First-principles data

1. alpha-PbO2-type GeO2 (space group Pbcn), neutral H interstitial, 24-atom cell: DFT-PBEsol largest shift of a host atom 0.144 Å
2. CoZnTe₂ (space group R3m), (112̄0) surface plane, 6.2 Å thick: DFT-PBE work function 4.9 eV
3. Sc₂InGaAl₄O₁₂ (space group P1): DFT-PBE electron effective mass 0.39 m_e
4. MoRu₃ (space group P6₃/mmc), (0001) surface plane, 12.9 Å thick: DFT-PBEsol computed band gap 0.0 eV
5. ordered Zr₀.₅Ti₀.₅O₂ (space group Pc), (010) surface plane, 5.0 Å thick: DFT-PBEsol mean distance to the nearest neighbour 1.902 Å, distance between the film's outermost nuclei 4.162 Å, shortest distance between two atoms 1.821 Å
6. Hg3STe2 (space group P3m1), Cd substituting for Hg (next to 4 Te), 1 in 12: DFT (r2SCAN) lattice constant a 4.505 Å, lattice constant c 11.04 Å, mean distance from the doped site to its 4 nearest neighbours 2.808 Å, change in volume per atom -0.058 %
7. ZnSiN₂ (space group R3m): DFT-PBE elastic constant C13 80.73 GPa, elastic constant C33 340.5 GPa, elastic constant C44 75.60 GPa
8. Ca₂MgCdN₂I₂ (space group Cmm2): DFT-PBEsol lattice constant a 7.619 Å, lattice constant b 7.970 Å, lattice constant c 6.687 Å
9. ordered SnS₁.₅Se₀.₅, freestanding sheet: DFT (r2SCAN) lattice constant a 3.715 Å, lattice constant b 12.84 Å, mean distance to the nearest neighbour 2.592 Å, height between the outermost atoms 3.353 Å, mean distance from Sn to its 6 nearest neighbours 2.610 Å
10. Ni4SiGe3 (space group P21/m): DFT-PBEsol density of states within about 0.4 eV of the Fermi level 0.303 states/eV per atom
11. ordered W₀.₅Mo₀.₅N (space group Imm2), (100) surface plane, 7.1 Å thick: DFT-PBEsol mean distance to the nearest neighbour 2.108 Å, distance between the film's outermost nuclei 5.551 Å, shortest distance between two atoms 2.049 Å
12. V₂MoRu (space group Fm3̄m), (110) surface plane, 6.4 Å thick: DFT-PBEsol work function 4.8 eV